Relaxed structures from a DFT study of these cases:
- an N dangling bond (backed by two Ga and one Al) with added F near the interface of Si3N4 on the polar faces of Al0.25Ga0.75N
- an N dangling bond (backed by two Ga and one Al) near the interface of Si3N4 on the polar faces of Al0.25Ga0.75N

They can include metastable forms and reference structures, such as a clean host or a free molecule. Learned potentials proposed many of the starting structures, and made any amorphous part.

A periodic cell (Al20FGa55H20N146Si50, net moment 2 μB), relaxed in r2SCAN:
292
Lattice="11.4786 0 0 -0.4415 11.4701 0 -0.3003 -0.2072 23.7841" pbc="T T T"
N 0.017 6.627 0.536
N 7.512 10.413 0.621
N 10.087 1.27 0.708
N 9.144 4.407 0.7
N 6.938 2.007 0.816
N 3.783 2.729 0.835
N 6.053 5.027 0.764
N 2.082 8.916 0.831
N 4.233 11.094 0.797
N 0.731 3.532 0.851
N 3.074 5.819 0.947
N 8.279 7.355 0.9
N 5.204 8.055 0.876
N 10.522 9.668 0.86
N 1.593 0.466 1.125
Ga 6.577 0.242 1.286
Ga 8.693 2.492 1.276
Ga 10.11 7.838 1.332
Al 9.189 10.995 1.32
Al 0.262 1.767 1.439
Ga 5.646 3.2 1.409
Ga 10.916 4.874 1.403
Al 4.742 6.281 1.439
Ga 1.758 7.051 1.372
Ga 6.978 8.703 1.399
Ga 3.412 0.943 1.492
Ga 2.539 4.116 1.463
Ga 7.799 5.561 1.45
Ga 3.871 9.331 1.492
Al 0.778 10.131 1.451
N 9.177 10.924 3.237
N 6.515 0.185 3.284
N 0.344 1.756 3.326
N 8.746 2.532 3.297
N 10.936 4.846 3.319
N 10.077 7.842 3.288
N 6.923 8.635 3.347
N 0.834 10.102 3.334
N 3.457 0.964 3.41
N 5.62 3.327 3.366
N 2.546 4.071 3.412
N 7.793 5.553 3.37
N 4.8 6.336 3.362
N 1.704 7.126 3.369
N 3.865 9.323 3.412
Ga 10.044 1.239 3.946
Ga 6.96 1.999 3.906
Al 3.019 5.844 3.925
Ga 8.289 7.36 3.944
Ga 10.499 9.65 3.933
Ga 1.661 0.457 3.986
Ga 3.872 2.779 4.01
Ga 0.782 3.539 3.993
Ga 9.167 4.295 3.968
Al 6.058 5.062 3.976
Ga -0.063 6.61 3.997
Al 5.206 8.088 3.977
Al 2.116 8.861 4.003
Ga 7.415 10.426 3.953
Ga 4.345 11.141 4.009
N 2.977 5.852 5.849
N 1.673 0.462 5.926
N 10.073 1.228 5.899
N 6.955 1.951 5.889
N 3.868 2.755 5.942
N 0.752 3.551 5.938
N 9.229 4.31 5.915
N 6.082 5.047 5.859
N -0.054 6.563 5.945
N 8.306 7.372 5.887
N 5.178 8.137 5.865
N 2.142 8.858 5.898
N 10.515 9.655 5.88
N 7.395 10.456 5.907
N 4.352 11.134 5.964
Al 6.526 0.214 6.532
Ga 8.73 2.502 6.508
Ga 5.651 3.26 6.535
Ga 2.548 4.061 6.539
Al 10.957 4.809 6.536
Ga 7.848 5.57 6.496
Ga 4.755 6.33 6.514
Al 1.699 7.099 6.498
Ga 10.084 7.875 6.529
Ga 6.955 8.648 6.505
Al 3.88 9.369 6.514
Ga 9.184 10.917 6.543
Ga 3.442 0.965 6.577
Ga 0.356 1.745 6.576
Ga 0.807 10.141 6.568
N 6.519 0.215 8.433
N 10.975 4.795 8.428
N 7.808 5.561 8.431
N 1.709 7.098 8.384
N 6.928 8.628 8.446
N 3.909 9.332 8.405
N 3.409 1 8.533
N 0.399 1.703 8.539
N 8.736 2.504 8.452
N 5.614 3.287 8.492
N 2.595 4.01 8.494
N 4.811 6.322 8.473
N 10.086 7.912 8.47
N 0.828 10.19 8.531
N 9.193 10.914 8.493
Ga 9.179 4.316 9.03
Ga -0.057 6.608 9.035
Ga 8.297 7.363 9.024
Al 5.207 8.094 9.035
Ga 10.066 1.237 9.114
Ga 6.962 1.998 9.096
Al 3.884 2.758 9.113
Ga 0.825 3.521 9.146
Al 6.09 5.037 9.054
Ga 3.007 5.819 9.099
Ga 2.143 8.857 9.119
Ga 7.41 10.41 9.091
Ga 4.296 11.133 9.078
Al 1.701 0.454 9.178
Ga 10.539 9.693 9.199
N 6.116 5.003 10.948
N 8.331 7.383 10.93
N 5.201 8.091 10.92
N 3.89 2.764 11.008
N 9.179 4.317 10.952
N 2.956 5.844 11.044
N -0.03 6.646 10.956
N 7.417 10.412 11.049
N 4.253 11.048 11.016
N 1.672 0.453 11.097
N 10.052 1.297 11.056
N 7.024 1.979 11.063
N 0.807 3.498 11.141
N 2.173 8.803 11.081
N 10.545 9.754 11.215
Ga 10.952 4.869 11.533
Ga 6.454 0.167 11.607
Al 8.77 2.582 11.577
Ga 5.657 3.228 11.638
Ga 7.847 5.624 11.595
Ga 4.775 6.278 11.569
Ga 10.085 7.902 11.618
Ga 6.973 8.598 11.576
Al 3.919 9.267 11.621
Ga 3.46 0.967 11.723
Al 0.337 1.707 11.659
Al 1.659 7.07 11.684
Ga 2.598 4.06 11.795
Ga 9.116 11.026 11.767
Ga 0.936 10.114 11.873
H 0.208 1.514 13.234
H 3.682 1.112 13.293
N 6.097 0.01 13.441
N 8.918 2.95 13.38
N 10.783 5.199 13.458
N 8.067 5.777 13.511
N 5.016 6.121 13.462
N 9.985 7.818 13.511
N 6.979 8.296 13.463
N 1.389 7.143 13.556
N 4.06 8.691 13.566
N 5.585 3.141 13.73
N 2.965 4.286 13.663
N 9.017 -0.012 13.8
N 1.591 9.819 13.801
H 6.561 3.39 13.931
H -0.022 4.535 13.873
Si 9.136 4.566 13.941
Si 8.387 7.424 14.03
H 4.252 9.627 13.963
Si -0.22 6.839 14.127
Si 5.493 7.628 14.065
Si 4.57 4.662 14.215
H 0.466 2.664 14.29
Si 2.386 8.331 14.324
H 9.329 10.97 14.347
Si 5.626 1.344 14.477
Si 6.96 11.17 14.508
Si 8.842 1.718 14.553
N 0.571 3.398 15.003
Si 2.191 3.907 15.13
Si 0.912 10.596 15.091
N 7.276 1.381 15.163
N 1.547 0.8 15.344
N 10.682 10.636 15.482
N 9.203 4.312 15.608
N 10.118 1.839 15.719
N 3.395 2.745 15.707
N 8.454 7.86 15.74
N 4.674 0.47 15.79
N 5.691 7.668 15.777
N 6.598 10.183 15.829
N 4.731 4.845 15.943
N -0.385 6.789 15.878
Si 10.629 3.456 16.02
N 2.808 8.037 16.015
Si -0.089 0.8 16.083
Si 3.033 1.182 16.131
H 9.052 5.111 16.209
N 1.966 5.253 16.267
Si 7.034 8.597 16.355
N 1.276 10.014 16.733
Si 4.578 3.35 16.833
Si 9.804 7.583 16.762
Si 4.37 7.935 16.769
Si 5.276 10.867 16.822
H 6.466 2.061 16.964
Si 0.506 5.751 17.014
Si 3.468 5.396 17.061
Si -0.381 10.198 17.119
N 4.23 9.581 17.396
N 11.078 4.22 17.459
Si 2.498 9.169 17.453
N 5.728 2.375 17.598
H 6.798 6.043 17.684
N -0.151 0.322 17.79
N 2.58 1.362 17.768
N 10.297 8.917 17.789
N 9.389 6.439 17.962
N 4.067 6.701 17.97
N 6.818 0.101 18.105
N 3.544 4.008 18.056
N 7.057 8.764 18.077
H 1.987 0.647 18.162
H 8.731 2.178 18.209
N 0.592 6.743 18.459
Si 7.909 5.989 18.644
N 9.565 2.219 18.79
Si 2.735 2.728 18.777
Si 10.03 3.886 18.872
Si 7.336 10.354 18.872
Si 5.868 1.283 19.054
Si 10.325 0.735 19.166
N 8.342 4.437 19.203
Si 10.556 6.507 19.249
N 2.094 8.851 19.187
N 8.97 10.697 19.322
Si 10.079 9.323 19.486
Si 6.487 8.122 19.646
Si 4.27 6.27 19.696
N 1.424 3.073 19.838
Si 1.601 7.276 19.793
N 4.998 -0.119 19.884
N 3.936 2.219 19.89
N 10.922 4.949 19.93
N 5.423 4.876 20.042
N 2.557 5.87 20.14
N 7.469 6.816 20.119
N 9.862 7.789 20.192
N 4.877 7.892 20.187
N 2.136 0.329 20.328
N 6.44 2.454 20.28
Si 7.114 4.038 20.307
N 6.663 9.693 20.331
N -0.054 9.91 20.425
Si 1.686 10.072 20.419
Si 1.143 4.665 20.467
Si 4.916 3.335 20.627
Si 3.764 0.696 20.658
N 10.959 1.103 20.744
Si 4.829 9.718 20.734
Si 1.096 1.616 20.822
H -0.41 10.745 20.901
Si 8.666 7.285 21.303
N 0.677 7.359 21.412
H 0.136 8.225 21.372
H 7.734 0.839 21.62
N 3.066 9.869 21.554
N 8.409 0.243 22.105
N 7.336 4.311 22.053
N 0.766 4.808 22.187
N 9.532 5.991 22.216
N 8.008 8.644 22.181
N 4.003 0.934 22.346
N 4.462 3.627 22.263
Si 9.922 1.074 22.406
N 1.606 2.238 22.398
N 10.118 2.956 22.44
H 5.441 6.123 22.39
N 5.411 10.124 22.368
Si -0.172 6.221 22.496
Si 7.155 10.16 22.522
Si 8.947 4.327 22.712
F 11.006 -0.142 22.786
Si 5.738 4.735 22.791
Si 3.925 10.811 22.831
Si 3.365 2.405 22.895
Si 0.332 3.324 22.896
H 4.881 7.9 23.639
H 1.854 8.68 23.592
H 10.245 9.5 23.623
H 7.926 7.178 23.666

A periodic cell (Al20FGa55H20N146Si50, charge -2), relaxed in r2SCAN:
292
Lattice="11.4786 0 0 -0.4415 11.4701 0 -0.3003 -0.2072 23.7841" pbc="T T T"
N 10.658 0.885 0.099
N 0.039 6.586 0.53
N 7.531 10.375 0.523
N 9.134 4.426 0.693
N 6.801 2.095 0.754
N 3.749 2.728 0.836
N 0.721 3.499 0.818
N 6.057 5.055 0.775
N 2.149 8.865 0.85
N 10.624 9.608 0.841
N 4.322 11.083 0.795
N 8.329 7.388 0.937
N 5.234 8.044 0.889
N 1.776 0.349 1.036
N 3.09 5.793 0.964
Al 9.29 10.985 1.143
Ga 6.669 0.266 1.239
Al 0.48 1.585 1.217
Ga 10.106 7.82 1.332
Ga 8.407 2.757 1.41
Ga 5.543 3.252 1.424
Ga 10.925 4.84 1.4
Ga 7.813 5.69 1.426
Al 4.75 6.293 1.447
Ga 1.775 7.035 1.369
Ga 7.043 8.68 1.369
Al 0.87 10.146 1.443
Ga 3.45 0.89 1.495
Ga 2.515 4.098 1.454
Ga 3.923 9.334 1.492
F 8.838 0.949 1.677
N 0.329 1.732 3.198
N 9.278 10.849 3.231
N 6.568 0.209 3.271
N 10.951 4.842 3.317
N 10.131 7.819 3.32
N 3.515 0.969 3.434
N 8.721 2.638 3.38
N 5.61 3.348 3.386
N 2.539 4.056 3.411
N 7.794 5.569 3.383
N 4.81 6.342 3.375
N 1.738 7.109 3.378
N 6.932 8.661 3.356
N 3.9 9.329 3.42
N 0.879 10.052 3.353
Ga 1.675 0.438 3.862
Ga 10.05 1.224 3.852
Ga 6.949 2.016 3.926
Ga 0.764 3.485 3.934
Al 3.033 5.827 3.913
Ga 8.313 7.386 3.887
Ga 10.562 9.619 3.932
Ga 7.487 10.438 3.905
Ga 3.871 2.771 4.01
Ga 9.179 4.366 4.005
Al 6.075 5.075 3.977
Ga -0.026 6.598 3.993
Al 5.236 8.1 3.971
Al 2.153 8.85 3.998
Ga 4.396 11.149 3.993
N 1.688 0.461 5.872
N 10.084 1.233 5.857
N 6.961 1.958 5.909
N 0.759 3.538 5.91
N 6.097 5.05 5.87
N 2.993 5.843 5.851
N 8.326 7.378 5.876
N 5.199 8.134 5.871
N 2.174 8.848 5.905
N 10.546 9.646 5.901
N 7.419 10.465 5.896
N 3.88 2.76 5.953
N 9.247 4.332 5.951
N -0.026 6.553 5.956
N 4.38 11.131 5.968
Al 6.549 0.211 6.519
Ga 3.449 0.957 6.533
Ga 0.369 1.729 6.525
Ga 8.752 2.505 6.476
Ga 5.658 3.267 6.531
Ga 2.549 4.053 6.514
Al 10.983 4.804 6.528
Ga 7.862 5.591 6.489
Ga 4.769 6.331 6.501
Al 1.72 7.096 6.488
Ga 10.103 7.87 6.509
Ga 6.982 8.657 6.474
Al 3.904 9.369 6.501
Ga 0.835 10.147 6.53
Ga 9.21 10.92 6.503
N 6.535 0.215 8.431
N 8.751 2.503 8.439
N 10.993 4.79 8.429
N 7.817 5.565 8.435
N 1.724 7.097 8.384
N 6.943 8.629 8.436
N 3.925 9.331 8.402
N 3.42 0.998 8.515
N 0.412 1.698 8.517
N 5.626 3.288 8.497
N 2.603 4.008 8.485
N 4.821 6.321 8.474
N 10.1 7.906 8.468
N 0.848 10.191 8.518
N 9.209 10.916 8.478
Ga 9.191 4.314 9.009
Al 6.1 5.038 9.044
Ga -0.043 6.606 9.02
Ga 8.31 7.366 9.007
Al 5.222 8.094 9.018
Ga 10.081 1.235 9.088
Ga 6.978 1.998 9.076
Al 3.892 2.755 9.089
Ga 0.837 3.511 9.124
Ga 3.018 5.815 9.084
Ga 2.156 8.86 9.099
Ga 7.428 10.409 9.067
Ga 4.308 11.136 9.053
Al 1.714 0.453 9.152
Ga 10.556 9.692 9.165
N 9.187 4.314 10.942
N 6.122 5.003 10.943
N -0.022 6.644 10.948
N 8.339 7.383 10.922
N 5.208 8.089 10.911
N 10.062 1.295 11.042
N 3.896 2.763 10.995
N 2.962 5.842 11.037
N 7.427 10.41 11.038
N 4.261 11.048 11.001
N 1.682 0.453 11.084
N 7.034 1.978 11.056
N 0.813 3.493 11.132
N 2.179 8.803 11.074
N 10.555 9.753 11.2
Ga 10.96 4.866 11.515
Ga 6.463 0.165 11.588
Al 0.345 1.703 11.642
Al 8.78 2.579 11.564
Ga 5.664 3.227 11.62
Ga 7.856 5.623 11.577
Ga 4.78 6.276 11.556
Ga 10.092 7.902 11.6
Ga 6.979 8.597 11.561
Al 3.926 9.267 11.602
Ga 3.47 0.966 11.701
Al 1.665 7.07 11.672
Ga 9.127 11.024 11.742
Ga 2.6 4.056 11.777
Ga 0.941 10.114 11.855
H 0.217 1.503 13.219
H 3.706 1.114 13.279
N 6.095 0.003 13.424
N 8.93 2.943 13.372
N 10.784 5.198 13.445
N 6.975 8.287 13.45
N 8.069 5.773 13.498
N 5.007 6.115 13.456
N 1.386 7.145 13.546
N 9.983 7.816 13.497
N 4.056 8.691 13.555
N 5.574 3.138 13.72
N 2.952 4.28 13.652
N 9.014 -0.012 13.796
N 1.578 9.822 13.802
H 6.549 3.388 13.93
H -0.023 4.532 13.862
Si 9.139 4.562 13.927
Si 8.386 7.42 14.017
H 4.252 9.626 13.951
Si -0.223 6.838 14.117
Si 5.489 7.624 14.054
Si 4.556 4.657 14.207
H 0.45 2.647 14.282
Si 2.381 8.335 14.316
H 9.322 10.967 14.343
Si 5.609 1.336 14.456
Si 8.836 1.714 14.549
Si 6.954 11.17 14.496
N 0.553 3.388 14.989
N 7.264 1.381 15.145
Si 2.174 3.899 15.117
Si 0.896 10.591 15.096
N 1.528 0.794 15.352
N 10.669 10.632 15.503
N 9.195 4.308 15.593
N 10.102 1.829 15.734
N 3.372 2.733 15.693
N 8.451 7.859 15.726
N 4.663 0.46 15.773
N 5.686 7.663 15.765
N 6.589 10.177 15.81
N 4.707 4.834 15.936
N -0.396 6.784 15.866
Si 10.616 3.449 16.014
N 2.803 8.035 16.002
Si -0.102 0.793 16.11
Si 3.023 1.171 16.128
H 9.041 5.101 16.202
N 1.944 5.248 16.248
Si 7.03 8.593 16.346
N 1.272 10.006 16.733
Si 4.545 3.339 16.829
Si 9.795 7.578 16.758
Si 4.364 7.925 16.759
Si 5.273 10.862 16.812
H 6.438 2.06 16.949
Si 0.488 5.744 17.008
Si 3.441 5.389 17.054
Si -0.382 10.188 17.135
N 4.225 9.573 17.383
N 11.062 4.205 17.453
Si 2.493 9.157 17.455
N 5.697 2.365 17.584
H 6.799 6.029 17.671
N -0.153 0.31 17.819
N 2.586 1.349 17.767
N 10.293 8.907 17.792
N 9.382 6.428 17.948
N 3.5 3.994 18.04
N 4.049 6.693 17.953
N 6.824 0.105 18.081
N 7.057 8.759 18.058
H 2.044 0.61 18.188
H 8.724 2.142 18.38
N 0.583 6.741 18.44
Si 7.902 5.983 18.642
Si 2.695 2.719 18.785
N 9.604 2.2 18.887
Si 10.032 3.88 18.889
Si 7.319 10.342 18.862
Si 5.865 1.273 19.038
Si 10.338 0.692 19.224
N 8.333 4.422 19.191
Si 10.548 6.508 19.24
N 2.077 8.841 19.178
N 8.964 10.676 19.326
Si 10.074 9.305 19.497
Si 6.483 8.131 19.647
Si 4.267 6.265 19.687
N 4.974 -0.092 19.844
N 1.34 3.037 19.806
Si 1.59 7.26 19.792
N 3.868 2.248 19.929
N 10.92 4.957 19.912
N 5.406 4.869 20.011
N 2.549 5.851 20.116
N 7.467 6.818 20.106
N 9.847 7.775 20.18
N 4.867 7.887 20.158
N 2.123 0.316 20.315
N 6.414 2.456 20.252
Si 7.093 4.041 20.303
N 6.647 9.709 20.307
Si 1.685 10.06 20.428
Si 1.123 4.644 20.461
N -0.061 9.884 20.451
Si 4.892 3.34 20.633
Si 3.75 0.7 20.663
Si 4.823 9.732 20.704
N 10.976 0.975 20.863
Si 1.104 1.593 20.859
H -0.414 10.728 20.929
Si 8.666 7.267 21.318
H 7.749 0.739 21.385
N 0.673 7.343 21.395
H 0.137 8.21 21.369
N 3.069 9.876 21.526
N 8.379 0.252 22.022
N 7.316 4.324 22.038
N 0.766 4.799 22.167
N 9.545 5.975 22.191
N 4.006 0.927 22.34
N 4.462 3.629 22.269
N 8.104 8.583 22.29
N 5.401 10.104 22.323
Si 9.853 1.167 22.357
N 1.618 2.264 22.373
N 10.073 3.016 22.365
H 5.415 6.113 22.371
Si 7.159 10.123 22.444
Si -0.172 6.204 22.505
Si 8.932 4.357 22.691
Si 5.73 4.741 22.812
Si 3.942 10.805 22.84
Si 3.361 2.397 22.904
Si 0.311 3.318 22.876
H 8.138 8.144 23.23
H 1.911 8.655 23.612
H 10.378 9.42 23.603
H 4.911 7.886 23.651

A periodic cell (Al20FGa55H20N146Si50, charge -2), relaxed in r2SCAN:
292
Lattice="11.4786 0 0 -0.4415 11.4701 0 -0.3003 -0.2072 23.7841" pbc="T T T"
N 0.028 6.611 0.542
N 7.507 10.398 0.605
N 10.105 1.252 0.675
N 9.15 4.396 0.709
N 6.952 1.994 0.834
N 3.792 2.715 0.843
N 6.06 5.015 0.78
N 4.242 11.086 0.804
N 0.742 3.509 0.852
N 5.21 8.042 0.904
N 2.09 8.902 0.869
N 10.544 9.647 0.911
N 3.08 5.807 0.978
N 8.3 7.361 0.971
N 1.603 0.429 1.05
Ga 6.592 0.214 1.27
Ga 8.712 2.487 1.274
Ga 10.074 7.821 1.349
Al 9.195 10.96 1.3
Al 0.342 1.678 1.417
Ga 5.652 3.183 1.414
Ga 10.927 4.854 1.402
Ga 7.826 5.624 1.429
Ga 1.759 7.048 1.382
Ga 7.02 8.658 1.403
Ga 3.335 0.904 1.476
Ga 2.545 4.095 1.464
Al 4.753 6.272 1.451
Ga 3.881 9.325 1.502
Al 0.803 10.188 1.463
N 9.183 10.918 3.24
N 6.523 0.179 3.29
N 0.332 1.76 3.334
N 8.753 2.519 3.301
N 10.943 4.839 3.326
N 10.104 7.834 3.337
N 3.478 0.959 3.422
N 5.625 3.317 3.378
N 2.551 4.055 3.423
N 7.795 5.525 3.389
N 4.808 6.326 3.381
N 1.717 7.109 3.39
N 6.914 8.639 3.385
N 3.869 9.316 3.431
N 0.841 10.073 3.373
Ga 1.665 0.445 3.925
Ga 10.055 1.23 3.938
Ga 6.966 1.988 3.889
Al 3.027 5.829 3.919
Ga 8.295 7.349 3.896
Ga 10.515 9.64 3.931
Ga 7.422 10.42 3.947
Ga 3.877 2.757 4.003
Ga 0.779 3.522 3.984
Ga 9.17 4.287 3.959
Al 6.07 5.049 3.975
Ga -0.052 6.601 4.003
Al 5.211 8.084 3.984
Al 2.117 8.851 4.009
Ga 4.35 11.14 4.002
N 1.678 0.457 5.913
N 10.076 1.221 5.908
N 6.961 1.945 5.894
N 0.758 3.545 5.946
N 9.237 4.3 5.923
N 6.085 5.038 5.87
N 2.983 5.842 5.859
N 8.31 7.363 5.883
N 5.179 8.127 5.882
N 2.15 8.847 5.916
N 10.516 9.652 5.897
N 7.4 10.453 5.919
N 3.874 2.75 5.952
N -0.045 6.551 5.965
N 4.36 11.126 5.976
Al 6.531 0.208 6.526
Ga 8.735 2.495 6.499
Ga 5.656 3.252 6.528
Ga 2.553 4.052 6.53
Al 10.964 4.8 6.534
Ga 7.857 5.567 6.48
Ga 4.76 6.321 6.509
Al 1.705 7.091 6.497
Ga 10.084 7.868 6.513
Ga 6.964 8.639 6.488
Al 3.885 9.364 6.512
Ga 0.812 10.141 6.548
Ga 9.188 10.911 6.539
Ga 3.442 0.956 6.558
Ga 0.365 1.733 6.556
N 6.523 0.212 8.438
N 10.979 4.789 8.435
N 7.811 5.556 8.431
N 1.715 7.092 8.392
N 6.933 8.623 8.446
N 3.913 9.328 8.412
N 3.412 0.996 8.533
N 0.404 1.698 8.539
N 8.74 2.5 8.456
N 5.619 3.282 8.498
N 2.599 4.006 8.498
N 4.815 6.316 8.48
N 10.09 7.907 8.471
N 0.833 10.186 8.531
N 9.196 10.911 8.501
Ga 9.181 4.312 9.023
Al 6.095 5.032 9.047
Ga -0.054 6.604 9.027
Ga 8.301 7.358 9.013
Al 5.213 8.09 9.027
Ga 10.072 1.234 9.106
Ga 6.966 1.994 9.09
Al 3.888 2.753 9.104
Ga 0.829 3.515 9.136
Ga 3.012 5.814 9.095
Ga 2.145 8.855 9.11
Ga 7.413 10.404 9.083
Ga 4.299 11.131 9.069
Al 1.705 0.45 9.168
Ga 10.544 9.687 9.186
N 6.119 5.002 10.948
N 8.334 7.381 10.928
N 5.205 8.089 10.918
N 3.893 2.762 11.007
N 9.182 4.317 10.951
N 2.959 5.844 11.046
N -0.027 6.645 10.956
N 7.42 10.41 11.049
N 4.257 11.047 11.015
N 1.675 0.451 11.095
N 10.056 1.296 11.055
N 7.028 1.977 11.065
N 0.81 3.496 11.142
N 2.175 8.802 11.082
N 10.549 9.752 11.215
Ga 10.956 4.868 11.527
Ga 6.457 0.165 11.605
Al 8.774 2.582 11.572
Ga 5.661 3.227 11.632
Ga 7.851 5.623 11.591
Ga 4.779 6.279 11.565
Ga 10.087 7.9 11.614
Ga 6.977 8.596 11.571
Al 3.922 9.266 11.614
Ga 3.462 0.965 11.717
Al 0.341 1.706 11.652
Al 1.661 7.07 11.682
Ga 2.6 4.059 11.79
Ga 9.121 11.024 11.759
Ga 0.939 10.113 11.869
H 0.214 1.514 13.229
H 3.68 1.109 13.288
N 6.101 0.014 13.441
N 8.923 2.952 13.376
N 10.784 5.202 13.456
N 8.069 5.779 13.511
N 5.018 6.126 13.461
N 9.984 7.819 13.51
N 6.981 8.297 13.46
N 1.388 7.147 13.556
N 4.062 8.694 13.564
N 5.585 3.145 13.729
N 2.963 4.292 13.66
N 9.02 -0.009 13.8
N 1.591 9.822 13.803
H 6.562 3.396 13.928
H -0.021 4.537 13.872
Si 9.139 4.568 13.939
Si 8.387 7.427 14.034
H 4.252 9.63 13.96
Si -0.22 6.842 14.13
Si 5.496 7.634 14.067
Si 4.568 4.668 14.212
H 0.469 2.665 14.291
Si 2.388 8.334 14.325
H 9.333 10.974 14.347
Si 5.63 1.348 14.478
Si 6.963 11.175 14.51
Si 8.847 1.72 14.55
N 0.571 3.403 14.999
Si 2.191 3.915 15.13
Si 0.912 10.598 15.094
N 7.281 1.387 15.158
N 1.55 0.802 15.343
N 10.684 10.64 15.483
N 9.203 4.312 15.605
N 10.124 1.843 15.713
N 3.395 2.751 15.7
N 8.453 7.863 15.743
N 4.678 0.477 15.786
N 5.695 7.678 15.777
N 6.602 10.189 15.83
N 4.728 4.853 15.937
N -0.388 6.791 15.878
Si 10.63 3.459 16.022
N 2.811 8.04 16.011
Si -0.087 0.802 16.091
Si 3.037 1.188 16.128
H 9.048 5.107 16.212
N 1.963 5.26 16.266
Si 7.037 8.605 16.371
N 1.275 10.012 16.732
Si 4.578 3.357 16.828
Si 9.802 7.585 16.771
Si 4.373 7.941 16.77
Si 5.284 10.877 16.831
H 6.473 2.074 16.967
Si 0.503 5.756 17.022
Si 3.466 5.404 17.063
Si -0.382 10.203 17.126
N 4.228 9.589 17.386
N 11.077 4.226 17.456
Si 2.498 9.171 17.459
N 5.728 2.388 17.591
H 6.806 6.05 17.695
N -0.151 0.327 17.789
N 2.588 1.37 17.762
N 10.293 8.922 17.788
N 3.544 4.012 18.046
N 9.39 6.442 17.969
N 4.069 6.707 17.966
N 6.814 0.118 18.104
N 7.054 8.781 18.087
H 2.02 0.645 18.177
H 8.714 2.179 18.258
N 0.591 6.754 18.457
Si 7.91 6.001 18.665
N 9.579 2.224 18.789
Si 2.744 2.733 18.781
Si 10.034 3.892 18.881
Si 7.324 10.371 18.894
Si 5.849 1.296 19.06
Si 10.337 0.742 19.189
N 8.347 4.445 19.213
N 2.097 8.852 19.181
Si 10.558 6.517 19.264
N 8.971 10.705 19.321
Si 10.074 9.328 19.489
Si 4.281 6.279 19.701
Si 6.499 8.149 19.673
N 1.432 3.08 19.823
Si 1.602 7.279 19.801
N 4.989 -0.115 19.871
N 3.958 2.218 19.878
N 10.937 4.953 19.92
N 5.425 4.881 20.033
N 2.565 5.877 20.134
N 7.474 6.832 20.132
N 9.852 7.798 20.198
N 4.88 7.902 20.178
N 2.144 0.34 20.314
N 6.445 2.461 20.276
Si 7.122 4.041 20.324
N 6.672 9.721 20.355
N -0.046 9.916 20.4
Si 1.688 10.083 20.415
Si 1.15 4.662 20.476
Si 4.92 3.344 20.636
Si 3.768 0.696 20.666
N 10.98 1.107 20.749
Si 4.821 9.729 20.727
Si 1.105 1.623 20.827
H -0.409 10.73 20.91
Si 8.676 7.272 21.34
N 0.675 7.351 21.405
H 0.136 8.217 21.376
N 3.058 9.874 21.54
H 7.65 0.872 21.688
N 8.36 0.252 22.08
N 7.34 4.309 22.061
N 0.771 4.8 22.187
N 9.555 5.962 22.199
N 4.021 0.931 22.343
N 4.47 3.623 22.268
N 8.102 8.582 22.332
N 1.629 2.261 22.373
N 10.117 2.947 22.44
H 5.437 6.11 22.395
N 5.392 10.093 22.361
Si 7.152 10.118 22.428
Si 9.873 1.045 22.471
Si -0.17 6.207 22.514
Si 8.958 4.326 22.726
F 10.376 11.167 22.698
Si 5.746 4.731 22.817
Si 3.92 10.799 22.845
Si 3.367 2.395 22.908
Si 0.338 3.308 22.9
H 8.119 8.135 23.268
H 1.851 8.69 23.63
H 4.897 7.888 23.667
H 10.27 9.472 23.675
